Calculated properties

According to DFT-r2SCAN, Sc3GaAlN5 (Cm) has a lowest ω_opt(Γ) (< 0 if imaginary) of 76.34 cm^-1, an average high-frequency dielectric constant of 8.029 and a long-wavelength index of refraction (isotropic average) of 2.833.

At the WC level, a sheet of GaS (+1.2% biaxial strain in its plane) shows a lowest ω_opt(Γ) (< 0 if imaginary) of 66.78 cm^-1.

At the PET-OMAD-S (machine-learned potential) level, ordered Ge0.75Si0.25 (P3m1, no. 156) (+1.8% [1-100]/[0001] shear strain) shows a lowest ω_opt(Γ) (< 0 if imaginary) of 64.19 cm^-1.

According to PET-MAD-S 1.6+D3(BJ) (machine-learned potential), CaMgZn4As4 (P2/m, no. 10) (+2.25% [100]/[010] shear strain) has a lowest ω_opt(Γ) (< 0 if imaginary) of 64.55 cm^-1.

According to PET-OMat-S (machine-learned potential), Pt3Zn2Al (P4/mmm, no. 123) has a lowest ω_opt(Γ) (< 0 if imaginary) of 50.31 cm^-1.

At the SevenNet-0 (machine-learned potential) level, CSi3 (Pmn21) (remark: doubtful: it relaxed to a cell whose proportions differ from the given one's by over 8%) shows a lowest ω_opt(Γ) (< 0 if imaginary) of 137.7 cm^-1.

According to DFT-PBEsol, KMgP (P4/nmm, no. 129) has a lowest ω_opt(Γ) (< 0 if imaginary) of 107.5 cm^-1.

At the DFT-PBE level, Heusler LiAg2In (Fm-3m) shows a lowest ω_opt(Γ) (< 0 if imaginary) of 87.76 cm^-1.